{"compound": "diamond (carbon)", "system": "hydrogen-sulfur pair (H(i)–S(C)), defect charge +1, point group C3v", "method": "HSE06 at r²SCAN's lattice", "H–S bond length at the defect [Å]": 1.278}
{"compound": "O interstitial near the amorphous HfO2/amorphous In2O3 interface", "system": "in In2O3 (amorphous), d = 1.0 Å from interface 1, bonded neighbours 1 Hf + 2 In and 2 Hf + 2 In in charge states +2 and -2, respectively", "method": "HISS", "remark": "one site in one model; a metastable level in HSE06; the defect moves or rebonds away from this site; not converged with the cell's size; its depth differs with its charge; the same calculation in HSE06 missed its lab check", "(-1/-2) charge transition level above the VBM of amorphous In2O3 [eV]": 1.68}
{"compound": "intermetallic Mo3Al", "space_group": "Pm-3n", "system": "vacancy-assisted germanium migration, from substitutional Ge on the Mo sublattice plus an Mo vacancy, the most stable pair having Ge on an Al site", "method": "r2SCAN meta-GGA", "Bader charge of Ge in the lowest-energy configuration [e]": -0.83, "Ge magnetic moment in the lowest-energy configuration [Bohr magnetons]": 0, "ΔV_rel (ground state) [Å³]": -4.0, "nearest germanium-aluminum separation in the lowest-energy state [Å]": 2.70, "nearest germanium-molybdenum separation in the lowest-energy state [Å]": 2.73}
{"compound": "reaction Ir(EtCp)(chd)* → Ir(cyclo[C(CHCH3)CHCHCHCH])(chd)* + H* on Ir(111) precovered with 3.7 NH per nm²", "system": "1.61 nm² cell, chd: 1,3-cyclohexadiene", "method": "rev-vdW-DF2", "remark": "this method missed its lab check on clean surfaces' barriers; the layer has a lower arrangement that the search missed; the search may have missed a lower arrangement of the layer; any barrier to entering the layer is left out", "transition-state energy relative to the gas-phase reactant [eV]": 0.24}
{"compound": "zinc-blende GaP", "space_group": "F-43m", "system": "Ga on P's site, in its lowest form at each charge", "method": "r2SCAN meta-GGA", "remark": "not checked against measurements", "min eig(P_ij), elastic dipole tensor, q = -1, E_F − E_VBM = 0 (positive for expansion) [eV]": -0.3, "intermediate principal value of the force dipole tensor (elastic dipole, positive for dilation of the crystal) in the -1 charge state, E_F at the valence band top [eV]": 6.3, "largest principal value of the elastic dipole tensor in charge state -1 with the Fermi level at the VBM (positive for lattice expansion) [eV]": 6.3}
{"compound": "the reaction SiClI2* → SiClI* + I* on Ni/Si-terminated NiSi(010) (axes b < a < c)", "method": "harmonic transition-state theory on RPBE//rev-vdW-DF2", "remark": "the barrier may be too low, as DFT didn't follow the whole path", "log10 of the forward rate constant in s⁻¹ at 200 °C": 8.0, "log10 of the forward rate constant in s⁻¹ at 300 °C": 8.8, "log10 of the forward rate constant in s⁻¹ at 400 °C": 9.4, "log10 of the reverse reaction rate per site in s⁻¹ at unit coverages and 300 °C": 1.0}
{"compound": "Ga2O3 in the amorphous phase", "system": "O atom (bonded to 3 Ga at 1.82 to 1.96 Å), melt-quench model no. 6, without defects", "method": "HSE06 on r²SCAN geometries", "remark": "such values missed their lab check; a learned potential made the glass", "NQCC C_Q for ¹⁷O [MHz]": 4.73}
{"compound": "amorphous ternary oxide containing indium and gallium in a mole ratio of 1 to 5", "system": "Ga atom (bonded to 4 O; 2.72 Å from the defect) at interstitial H (charge -1; as H on metal; nearest metals Ga at 1.5 Å, Ga at 2.7 Å, Ga at 2.8 Å, Ga at 2.9 Å and Ga at 3.1 Å)", "method": "r2SCAN meta-GGA", "remark": "such values missed their lab check; a learned potential made the glass; usually not the lowest form at this charge; the sign means little, as η is near 1", "⁷¹Ga C_Q [MHz]": -17.0, "η_Q": 0.90}
{"compound": "reaction Ti(CH3)* → Ti* + CH3* on Si/Ti-terminated C54-TiSi2(131) (axes a < b < c)", "method": "optB88-vdW//rev-vdW-DF2", "remark": "this method puts whole depositions too far uphill", "reaction energy with each species adsorbed separately [eV]": 0.44}
{"compound": "brookite TiO2(111) (Pbca, free-standing slab, 4 cation layers)", "system": "Miller indices referred to a 9.2 × 5.4 × 5.1 Å cell, 4 HF adsorbed per 74 Å² surface cell on each side", "method": "PBEsol on r²SCAN+rVV10 geometries", "remark": "not checked against measurements; these methods wrongly put other TiO2 phases below rutile", "ΔE vs. bulk rutile (P42/mnm) + free HF at 0 K [meV per cation]": -148.6, "parent-crystal energy referenced to the bulk P42/mnm rutile phase [meV per cation]": -41.9}
{"compound": "amorphous InGaZnO4 generated with a cooling rate of 270 K/ps", "system": "hydroxyl's O at interstitial H (charge +1)", "method": "r²SCAN with half a core hole", "remark": "such values missed their lab check; a learned potential made the glass; some sites include a lasting rearrangement of the glass", "centroid shift of the O K-edge X-ray absorption, same atom with versus without the defect, mean over 6 sites bonded to 1 In, 1 Ga and 1 Zn [eV]": 1.56, "mean O K-edge XAS centroid shift for the 6 sites bonded to 1 In and 2 Zn, relative to the same atom in the defect-free structure [eV]": 1.29}
{"compound": "unsaturated Si bond on an Si atom bonded to one Ge, one O and one Si near the interface of HfO2/SiO2 on Si0.5Ge0.5(001) with the in-plane lattice constant of Si", "system": "0.7 Å into the Si0.5Ge0.5 from interface 1, the upper (001) face of Si0.5Ge0.5 against SiO2, total charge +1, reaction: Si-H + H on an anion → bare Si + H2", "method": "HISS + transition-state theory with a kT/h prefactor", "remark": "one path at one site in one model; the same calculation in HSE06 missed its lab check", "log₁₀ of the forward reaction rate (s⁻¹) including zero-point energy at 125 °C": 10.0, "log₁₀ of the forward reaction rate (s⁻¹) including zero-point energy at 400 °C": 11.4, "zero-point-corrected log10 of the reverse reaction rate in s⁻¹ at 125 °C": 9.3, "zero-point-corrected log10 of the reverse reaction rate in s⁻¹ at 400 °C": 11.0}
{"compound": "fourth transition state in the aqueous cleavage of the B-O bond of B(OH)2-OSi(OH)3 (a cluster model of borosilicate glass) by water", "system": "6 further explicit waters, in pure water, associative path; at this point: B-O breaks", "method": "B3LYP-D4/C-PCM", "length of the B–O bond to the leaving group [Å]": 1.869, "imaginary frequency (absolute value) [1/cm]": 164}
{"compound": "Zn4SeS3", "space_group": "P-43m", "system": "carbon at an interstitial site, ordered phase of the alloy", "method": "r²SCAN with HSE06 band edges", "remark": "a lower state may be missing; the host's gap may be too narrow", "charge-state transition level (2+/+) referenced to the VBM [eV]": 0.39, "charge-state transition level (2+/+) under the CBM [eV]": 2.65, "charge-state transition level (+/0) referenced to the VBM [eV]": 1.15, "donor ionization energy (+/0) [eV]": 1.88, "acceptor ionization energy (0/−) [eV]": 2.32, "charge-state transition level (0/−) under the CBM [eV]": 0.72}
{"compound": "BP (F-43m) with Te on 1.56% of the P sites (6.7×10²⁰ cm⁻³)", "system": "periodic array of neutral dopants, at the undoped r2SCAN lattice, no spin-orbit coupling", "method": "TASK on r²SCAN geometries", "remark": "the same calculation in HSE06 missed its lab check", "theoretical band-gap change ΔE_g for jellium electron doping of the pure host to the same carrier concentration [eV]": -0.010, "optical mass m_opt with the donors replaced by host atoms and jellium at the same free-electron count [m_e]": 0.352, "bare plasma energy of the jellium-doped host at the same electron density [eV]": 1.62}
{"compound": "Al vacancy near the pseudomorphic Al0.5Ga0.5N/GaN(0001) interface", "system": "distance 4.1 Å into the Al0.5Ga0.5N from interface 1, Ga-face GaN(0001) against Al0.5Ga0.5N, site coordinated by 4 N", "method": "r2SCAN meta-GGA", "remark": "one site in one model; a metastable level in HSE06; the defect moves or rebonds away from this site; not converged with the cell's size; the same calculation in HSE06 missed its lab check", "energy of the +3/+2 transition level relative to the valence-band edge of GaN [eV]": 0.48}
{"compound": "gas-phase dissociation PdMe2(PMe3) → PdMe(PMe3) + CH3", "method": "r²SCAN-D4//ωB97X-D3(BJ)", "remark": "not checked against measurements", "bond dissociation energy at 0 K [eV]": 1.98}
{"compound": "α-beryllium oxide", "system": "oxygen vacancy, spin-polarized, total moment 0 μB at charge state +2 and 1 μB at charge state +1", "method": "HSE06 hybrid DFT", "remark": "such values missed their lab check", "FWHM at 0 K of the luminescence from electron capture by a centre of charge +2 [eV]": 0.89, "emission bandwidth at 0 K for hole capture by a center of charge +1 [eV]": 0.94}
{"compound": "HfF4(100) slab with one more HfF4 unit", "system": "reaction Hf* + 4 F* + 4 C2H6(g) → Hf(C2H5)4(g) + 4 HF(g) at the added Hf atom (originally bonded to 6 F), 1.52 nm² slab cell", "method": "HSE06-D3(BJ)//r²SCAN+rVV10", "remark": "r2SCAN+rVV10 missed its lab check on which materials etch", "overall reaction energy per removed atom [eV]": 11.37}
{"compound": "amorphous multicomponent oxide with In, Ga and Zn cations in a mole ratio of 1:3:6", "system": "O atom (bonded to 1 Ga and 2 Zn; 3.48 Å from the defect) at an O vacancy (charge 0; the missing O was bonded to 2 Ga and 2 Zn; nearest metals Ga at 1.5 Å, Zn at 1.6 Å, Zn at 2.3 Å, Ga at 2.7 Å and Ga at 3.5 Å)", "method": "r2SCAN meta-GGA", "remark": "not checked against measurements; a learned potential made the glass; with the core hole its sign may differ", "initial-state O 1s core-level binding energy shift relative to the O average in the defect-free film [eV]": -0.16, "initial-state chemical shift of the O 1s XPS binding energy from the same atom's defect-free value [eV]": 0.23}
{"compound": "F/Si(111), coverage 7.8 F nm⁻², adsorbed on the clean 2×2 adatom/rest-atom reconstruction", "system": "reaction 1/2 F2(g) → F(surface), 1.53 nm² slab cell", "method": "rev-vdW-DF2//r²SCAN+rVV10", "remark": "r2SCAN+rVV10 missed its lab check on metals; a rebuilt layer, which a real surface needn't reach", "integral reaction energy at this coverage, averaged from zero coverage [eV]": -4.47, "mean ΔE_rxn from 5.2 nm⁻² up to this coverage [eV]": -4.39}
{"compound": "3C-silicon carbide", "space_group": "F-43m", "system": "nitrogen-carbon pair (N(C)–C(Si)), charge-state-specific ground-state geometry", "method": "DD-r²SCAN", "remark": "not checked against measurements", "min eig(P_ij), elastic dipole tensor, q = +1, E_F − E_VBM = 0 (positive for expansion) [eV]": -21.1, "intermediate principal value of the force dipole tensor (elastic dipole, positive for dilation of the crystal) in the +1 charge state, E_F at the valence band top [eV]": -21.1, "largest principal value of the elastic dipole tensor in charge state +1 with the Fermi level at the VBM (positive for lattice expansion) [eV]": 3.2}
{"compound": "baddeleyite-type hafnia", "system": "copper-lanthanum pair (Cu(i)–La(Hf)), defect charge of -2", "method": "r2SCAN meta-GGA", "Bader charge on a single O atom at 1.7 Å from the defect centre [e]": -1.26, "Bader charge on a single O atom at 2.0 Å from the defect centre [e]": -1.35, "Bader charge on a single O atom at 2.4 Å from the defect centre, the lower of 2 distinct values there [e]": -1.36, "Bader charge on a single O atom at 2.4 Å from the defect centre, the higher of 2 distinct values there [e]": -1.30, "Bader charge on a single O atom at 2.5 Å from the defect centre [e]": -1.31, "Bader charge on a single Hf atom at 2.7 Å from the defect centre, the lower of 2 distinct values there [e]": 2.48}
{"compound": "amorphous In-Ga oxide (In:Ga = 1:2)", "system": "O atom (neighbours Ga at 1.97 Å (which has 5 O), In at 2.15 Å (5 O), Ga at 2.15 Å (6 O), In at 2.28 Å (6 O)), defect-free, quenched sample 1, 1 eV broadening, energy scale calibrated to ZnO's measured peak", "method": "LAK with a full core hole on r²SCAN geometries", "remark": "not checked against measurements; a learned potential made the glass", "maximum cross-section σ_max of the 1st of 4 O K-edge absorption peaks [Mb]": 0.98, "oxygen K-edge photoabsorption cross section at peak 2 of 4 [Mb]": 1.03, "O K-edge XAS peak height (absolute cross section, 3rd of 4 peaks) [Mb]": 0.59, "σ_abs at the 4th of 4 O K-edge maxima [Mb]": 0.51}